Calculated properties

| crystal | space group | functional | remark | refractive index | birefringence magnitude |
|---|---|---|---|---|---|
| CaTe2O5 | P21/c | HSE06 hybrid DFT | of the electrons alone, at long wavelengths | 1.81 | 0.155 |